{"compound": "Ga2SiTe", "space_group": "P-4m2", "method": "HSE06", "calculated band gap [eV]": 0.82}
{"compound": "LiLaAgTe₄", "space_group": "#129", "method": "r2SCAN+rVV10", "calculated band gap [eV]": 0.00}